First-principles data

PBEsol run on YRuGa₅ [P4/mmm], neutral antisite Ru on the Y sublattice (RuY), supercell of 28 atoms finished: density of states within about 0.4 eV of the Fermi level = 0.471 states/eV per atom
HSE06 run on Mg₃Y₃Zn₂Al, thin (10-10)-oriented layer, thickness: approx. 13 Å, indexing: ordered cell finished: computed band gap = 0.00 eV
PBEsol run on (10-10) UIrSn surface [P-62m], 12.6-Å-thick slab finished: surface energy = 1.57 J/m²
r2SCAN run on TiAu₄ [C2/m] finished: lattice constant a = 9.220 Å, lattice constant b = 3.985 Å, lattice constant c = 6.521 Å